Calculated properties

When Ga4Ge in R-3m (no spin) is calculated with r²SCAN+rVV10, the volume is 17.9 Å³/atom.

When rock-salt calcium polonide (temperature: 300) is calculated with r2SCAN, the lattice thermal conductivity in its best direction at 300 K by the Boltzmann equation in r2SCAN is 7.99 W/(m K), the mean lattice thermal conductivity with one isotope of each element at 300 K by the Boltzmann equation in r2SCAN is 8.01 W/(m K), the share of the heat-carrying phonons' scattering that is by four-phonon collisions at 300 K by the Boltzmann equation in r2SCAN is 19.7 %, the free path beyond which half of the heat is carried at 300 K by the Boltzmann equation in r2SCAN is 71.4 nm, the lattice thermal conductivity along a at 300 K by the Boltzmann equation in r2SCAN is 7.99 W/(m K) and the lattice thermal conductivity along b at 300 K by the Boltzmann equation in r2SCAN is 7.99 W/(m K).

We ran r2SCAN on tetragonal ZnGa$_2$GeN$_4$ in I$\bar{4}$2m and found that its lattice thermal conductivity in its best direction at 300 K by the Boltzmann equation in r2SCAN is 88.58 W/(m K).

We ran r²SCAN, Reuss's bound at 300 K on ZnCo2O4 in Fd-3m and found that its Reuss bulk modulus at 300 K by r2SCAN is 221.8 GPa.

When tetragonal NaCu$_7$Ti$_2$Se$_8$ in P$\bar{4}$m2 (temperature: 300, bands: hse06, carriers: electrons, doping: 19) is calculated with strained cells' levels (r²SCAN, without spin-orbit coupling), the electrons' deformation potential is 1.8 eV.

When rhombohedral ordered Ba$_{0.75}$Sr$_{0.25}$O in R3m is calculated with HSE06, the energy of formation is -2.57 eV/atom.

When orthorhombic K$_2$CuVS$_4$ in Fddd is calculated with r2SCAN, the volume is 24.9 Å³/atom.

We ran r2SCAN on rhombohedral Sc$_3$CoRu$_3$In in R$\bar{3}$m and found that its bulk modulus is 143 GPa.

When triclinic CuV$_3$O$_8$ in P$\bar{1}$ is calculated with PBEsol, the volume is 12.4 Å³/atom.

When monoclinic Ca$_2$Si$_5$N$_8$ in Cc (temperature: 300) is calculated with Boltzmann equation in r²SCAN, the mean lattice thermal conductivity at 300 K by the Boltzmann equation in r2SCAN is 6.12 W/(m K), the lattice thermal conductivity in its worst direction at 300 K by the Boltzmann equation in r2SCAN is 4.51 W/(m K), the ratio of the best direction's lattice thermal conductivity to the worst's at 300 K by the Boltzmann equation in r2SCAN is 1.70, the mean width of the phonons, as a share of their frequency, at 300 K by the Boltzmann equation in r2SCAN is 1.26 % and the share of the lattice thermal conductivity that is tunnelling between modes at 300 K by the Boltzmann equation in r2SCAN is 11.25 %.

We ran r²SCAN+rVV10 on orthorhombic SiPF$_7$ in Pmn2$_1$ and found that its volume is 15.1 Å³/atom.

We ran HSE06, on the structure from r²SCAN+rVV10 on ZrRuTe in F-43m and found that its electronic permittivity in HSE06 is 14.39.

When tetragonal Ag$_2$CdGeTe$_4$ in I$\bar{4}$2m (temperature: 300) is calculated with Boltzmann equation in r²SCAN+rVV10, the mean width of the phonons, as a share of their frequency, at 300 K by the Boltzmann equation in r2SCAN is 5.23 % and the share of the lattice thermal conductivity that is tunnelling between modes at 300 K by the Boltzmann equation in r2SCAN is 12.57 %.

We ran r²SCAN, with independent particles on tetragonal Ba$_3$GaO$_5$ in I4/mcm and found that its film's extinction coefficient k at 248 nm is 0.01 and its film's refractive index n at 248 nm is 2.21.

We ran anisotropic Eliashberg theory in r²SCAN on hexagonal Li$_2$RuSi$_3$ in P6$_3$/mmc (spin-orbit: if heavy) and found that its superconducting temperature by anisotropic Eliashberg theory in r2SCAN, with any correction for spin-orbit coupling is 22.0 K.

When orthorhombic Cs$_4$Li$_2$WNiAs$_4$ in I222 is calculated with r²SCAN+rVV10, the bulk modulus is 25 GPa.